crystal, case, method, cubic forces at classical thermal displacements percent of harmonic, four phonon percent of heat carrying phonons scattering, tunnelling percent of conductivity
scheelite EuVO4, T = 600 K, DFT (r2SCAN), 21, 7, 14